Simulation summary

Task: estimate the HSE06 ΔSCF on r2SCAN+rVV10 geometries result for a surface Hf atom (bonded to 4 O, and to 2 Cl of the adsorbate; 0.8 Å below the adsorbate-free surface's top heavy atom) beside intact adsorbed ZrCl4 on clean m-HfO2(001) (coverage 0.95 × 10¹⁴ cm⁻²) (remark: its lab check passed, but had no case like this; the surface is metastable, as it has a lower form; partly dissociated, with a bond stretched by over 18%; a bond of the surface opens; less sure for a transition metal in a compound).
Answer: core-level Hf 4f7/2 binding-energy shift (relative to the substrate's own line) 0.31 eV